| compound | functional | density of states within about 0.2 eV of the Fermi energy [states/eV per atom] | average Fermi velocity [10⁵ m/s] |
|---|---|---|---|
| body-centered cubic Li | DFT-r2SCAN | 0.437 | 9.322 |